Simulation summary

* Ge3S2I2 (C2/m), sheet, 2 layers: r2SCAN ionization potential 5.3 eV